| compound | system | method | remark | result |
|---|---|---|---|---|
| cyclopentadiene adsorbed on Co/Si-terminated CoSi(100) | - | detailed balance with unit sticking on r2SCAN+rVV10//rev-vdW-DF2 | the same calculation in rev-vdW-DF2 missed its lab check on binding energies; the slab's lower magnetic state isn't used | log10 of the desorption rate constant in s⁻¹ (200 °C) 0.5; log10 of the desorption rate constant in s⁻¹ (300 °C) 3.6; log10 of the desorption rate constant in s⁻¹ (400 °C) 5.7 |
| gas-phase reaction Al(CH3)ClF → Al(CH3)Cl + F | - | RPBE//PBE0-D3(BJ) | not checked against measurements | reaction enthalpy at 298 K 620.9 kJ/mol |
| single Ir atom inserted into an amorphous SiN:H network with 20 at.% H | charge state -1, EF at midgap, averaged over the lowest-energy site of each cell | r²SCAN | not checked against measurements; the glass is a bond-switching model | solution energy (against bulk Ir) 1.03 eV; solution energy (against a free Ir atom) -6.07 eV |
| Co at the Σ9 (114)[1-10] symmetric tilt grain boundary in fcc Rh | one solute atom per 1.23 nm² | r²SCAN | only its sign was checked against measurements; the host has moments that may be an artifact; the fracture surfaces are metastable | Rice-Wang change in the work of separation per solute atom (negative if embrittling) (solute at its most stable site on either fracture surface) -0.20 eV; change in the work of separation per area (solute at its most stable site on either fracture surface) -0.03 J/m² |